Computed values

orthorhombic Ni4B3, (301) slab, NM calculation by GGA-PBEsol => surface energy 2.69 J/m2